First-principles data

PBEsol gives Hf2Nb2Rh (I4/mmm) a bulk modulus of 169 GPa.

r2SCAN gives orthorhombic ErWB4 (Pbam) a bulk modulus of 235 GPa.

r2SCAN predicts that ScW24Mo7 (Fm-3m) has a bulk modulus of 297 GPa.

r2SCAN gives tetragonal La2ZnO2 (I4/mmm) a bulk modulus of 57 GPa.

r2SCAN predicts that tetragonal Zr4AlGe7 (I-4m2) has a bulk modulus of 118 GPa.

r2SCAN+U predicts that BaVTeO6 (P-31c) has a bulk modulus of 98 GPa.

r2SCAN predicts that tetragonal LaThPd6 (P4/mmm) has a bulk modulus of 132 GPa.

r2SCAN+rVV10 gives tetragonal YAgTe2 (P-42_1m) a bulk modulus of 47 GPa.

r2SCAN gives tetragonal TaSiAs (P4/nmm) a bulk modulus of 169 GPa.

r2SCAN+rVV10 predicts that orthorhombic Sc3Cu4Si4 (Immm) has a bulk modulus of 131 GPa.

r2SCAN+rVV10 predicts that rhombohedral Ba2SeS (R-3m) has a bulk modulus of 43 GPa.

r2SCAN+rVV10 predicts that tetragonal HgCdSe2 (I-42d) has a bulk modulus of 54 GPa.

r2SCAN+rVV10 predicts that orthorhombic SrPbO3 (Imma) has a bulk modulus of 128 GPa.

r2SCAN+U gives CoV3O8 (Iba2) a bulk modulus of 122 GPa.

r2SCAN+rVV10 gives AgIn32As7P24 (Cmm2) a bulk modulus of 65 GPa.

r2SCAN gives monoclinic Mg3Nb2O8 (C2/m) a bulk modulus of 118 GPa.

r2SCAN gives hexagonal Sc3AlN2 (P6_3/mmc) a bulk modulus of 134 GPa.

r2SCAN predicts that cubic In3GaP4 (P-43m) has a bulk modulus of 72 GPa.

r2SCAN+rVV10 gives skutterudite Sn3Ir2Te3 (R-3) a bulk modulus of 98 GPa.

r2SCAN gives Rb2SrZn2O4 (C2/m) a bulk modulus of 56 GPa.

r2SCAN+rVV10 gives La5Sb4I (Immm) a bulk modulus of 55 GPa.

r2SCAN gives tetragonal TiRu3Si2 (P4/mmm) a bulk modulus of 262 GPa.

r2SCAN predicts that CaMgGeO4 (Pnma) has a bulk modulus of 105 GPa.

r2SCAN gives tetragonal Cu3AlSe4 (I-42m) a bulk modulus of 74 GPa.

r2SCAN+U gives CaLaFeSnO6 (Pc) a bulk modulus of 171 GPa.

r2SCAN predicts that monoclinic CsSmW2O8 (C2/c) has a bulk modulus of 99 GPa.

r2SCAN+rVV10 gives tetragonal Th4Si3S (I4/mmm) a bulk modulus of 99 GPa.

r2SCAN predicts that trigonal BaIn2Ge2 (P-3m1) has a bulk modulus of 46 GPa.

r2SCAN+rVV10 gives Cs8K8Pb15TcCl48 (P1) a bulk modulus of 24 GPa.

r2SCAN+rVV10 gives monoclinic Zr8C3N2 (C2/m) a bulk modulus of 165 GPa.

r2SCAN predicts that LiGe3P3 (Pbam) has a bulk modulus of 36 GPa.

r2SCAN+rVV10 predicts that Ca2Cd2Bi3 (C2/m) has a bulk modulus of 38 GPa.